DFT results

Compound, Symmetry, Theory, Remark, Bulk modulus B_0 [GPa]
Al2CuLiSeTe3, P1, DFT (PBEsol), -, 45
BaBSe3, P1, r2SCAN meta-GGA, -, 24
Li3Y6Al2In, Immm, DFT (PBEsol), -, 53
VSi, P213, r2SCAN meta-GGA, -, 190
Mg5HgCdS7, R3m, DFT (PBEsol), -, 58
Zn2BeS2Se, P3m1, DFT (PBEsol), -, 78
ordered CaSe0.5Te0.5, P-6m2, r2SCAN meta-GGA, -, 35
GaPdNb, P-6m2, PET-OMat-S (machine-learned potential), -, 164
GaRhCaSr, R3m, SevenNet-l3i5 (machine-learned potential), -, 27
ZrTaSe2Te2, P3m1, rVV10, -, 35
NiSc2As, Amm2, PET-OMat-S (machine-learned potential), -, 103
ordered Hf0.2Zr0.8, Immm, r2SCAN meta-GGA, -, 97
RaPbSe2, R-3m, DFT (PBEsol), -, 45
Pb3ZrHf2, Cmmm, PET-OMat-S (machine-learned potential), -, 82
LiLuPtSn, F-43m, MACE-MPA-0 (machine-learned potential), -, 116
TlBaS6I, P-6m2, HSE06 hybrid DFT, -, 13
HgCa2O3, R-3m, DFT (PBEsol), -, 90
CoCaNaH6, F-43m, DFT-LDA, -, 52
Fe3Ru3Ti2HfGe3, Imm2, DFT (PBEsol), -, 234
NiZrHfSi3, Amm2, HSE06 hybrid DFT, -, 128
Pb5S2Te3, C2/m, DFT-LDA, -, 55
WHfCrN3, P3m1, DFT (PBEsol), -, 326
Bi2InTe2Se2Cl, Cm, r2SCAN meta-GGA, doubtful: it relaxed to a cell whose proportions differ from the given one's by over 8%, 24
HfZnSb, P4/nmm, DFT (PBEsol), -, 90